| crystal | case | theory | remark | result |
|---|---|---|---|---|
| amorphous Ga-Zn oxide (Ga:Zn = 1:5) | H on metal at an O vacancy holding one H (charge -1; with two electrons trapped on metals) | LAK on r2SCAN geometries | such values missed their lab check, which had only other elements; a learned potential made the glass; some sites may ionize in a larger cell; some sites aren't minima in HSE06; most sites are probably less stable than at charge +1 | ²H C_Q magnitude (mean of 25 sites) 0.056 MHz; ²H C_Q magnitude (min. of 25 sites) 0.030 MHz; max. absolute ²H QCC (C_Q, 25 sites) 0.099 MHz; 1σ width of the distribution of ²H quadrupolar coupling (C_Q) magnitudes over 25 sites 0.018 MHz; mean absolute value of C_Q(H-2) over the 5 sites bonded to 1 Ga plus 1 Zn 0.073 MHz; mean ²H abs(C_Q), 12 sites bonded to 2 Zn 0.056 MHz |
| amorphous phase of In-Ga-Zn-O with 1:2:1 cation stoichiometry | H on metal at interstitial H (charge -1) | r2SCAN | such values missed their lab check, which had only other elements; a learned potential made the glass; most sites include a lasting rearrangement of the glass; most sites probably have a lower form | mean ²H abs(C_Q), 3 sites bonded to 1 In 0.058 MHz; mean absolute value of C_Q(H-2) over the 3 sites bonded to 1 In plus 1 Ga 0.078 MHz |
| amorphous phase of In-Ga-Zn-O with 1:3:2 cation stoichiometry | hydroxyl's H at interstitial H (charge +1) | r2SCAN | such values missed their lab check, which had only other elements; a learned potential made the glass; some sites include a lasting rearrangement of the glass | avg. absolute ²H QCC (C_Q, 3 sites, attached O bonded to 1 Ga + 2 Zn) 0.200 MHz; avg. absolute ²H QCC (C_Q, 6 sites, attached O bonded to 1 In + 1 Ga) 0.242 MHz; size of the quadrupole coupling C_Q of ²H (mean over the 4 sites where its O is bonded to 1 In, 1 Ga and 1 Zn) 0.260 MHz; avg. absolute ²H QCC (C_Q, 3 sites, attached O bonded to 1 In + 1 Zn) 0.246 MHz; avg. absolute ²H QCC (C_Q, 5 sites, attached O bonded to 1 In + 2 Zn) 0.255 MHz |